First-principles data

Sr2Co(BO3)2 (space group C2/m) by r²SCAN+U => atomic volume 11.4 Å³ per atom